| Crystal | Symmetry | System | Functional | Remark | Formation energy before geometry optimization [eV] | Total moment difference (final − initial) [μB] |
|---|---|---|---|---|---|---|
| W2C | P-31m | neutral C vacancy, site 2d at 1/3 2/3 0.5, C-rich | r²SCAN | - | 0.42 | 0.0 |
| SbO(AsO4) | P212121 | neutral As vacancy, As-rich | r²SCAN | - | 12.49 | 1 |
| Lu2TiO5 | Pnma | neutral Lu vacancy, site 4c at 0.14 0.25 0.56, Lu-rich | r²SCAN | - | 15.47 | 1 |
| NpP2O7 | Pa-3 | neutral O vacancy, site 4b at 0.5 0.5 0.5, O-rich | r²SCAN | Another defect let the crystal relax to a form that is 5 meV per atom lower, so the crystal is unstable at 0 K, and these numbers are for the undistorted form | 5.46 | 0.0 |